| crystal | space group | system | functional | result |
|---|---|---|---|---|
| TlBiFe4O9 | Pmc21 | - | r2SCAN meta-GGA | net spin moment 0.00 μB/atom |
| KNiSb | Cmcm | - | r2SCAN meta-GGA | formation energy from the elements -0.23 eV atom⁻¹ |
| Sm2CrNiSi4 | Pmmn | (103) surface | r2SCAN meta-GGA | surface energy per unit area 1.45 J m⁻² |
| germanium(IV) sulfide (GeS2) | F222 | - | r2SCAN meta-GGA | computed direct gap Eg^dir 2.98 eV |
| LuVBi2 | I4/mmm | - | r2SCAN+rVV10 | maximum magnetic moment on an individual atom 1.90 Bohr magnetons; net magnetization 0.00 T; magnitude of the spin polarization at the Fermi level 0.00 %; E(lowest non-FM order) − E(FM) -169 meV per magnetic atom |
| Mn2CoRh | Immm | - | r2SCAN meta-GGA | net spin moment 0.00 μB/atom |
| FeNb5O14 | C2/m | - | HSE06 hybrid DFT | computed band gap Eg 2.18 eV |
| Bi2AlO5 | P1 | spin-restricted | r2SCAN+U+rVV10 | formation energy from the elements -1.92 eV atom⁻¹ |
| Fe8Rh3Pd | I4/mmm | - | r2SCAN meta-GGA | formation energy from the elements -0.14 eV atom⁻¹ |
| TaV2In | F-43m | - | r2SCAN meta-GGA | net spin moment 0.02 μB/atom |
| MnCuZnP2 | Pmmn | - | r2SCAN+rVV10 | net spin moment 0.00 μB/atom |
| NiN2O2F4 | P21/c | - | r2SCAN+rVV10 | computed band gap Eg 1.01 eV |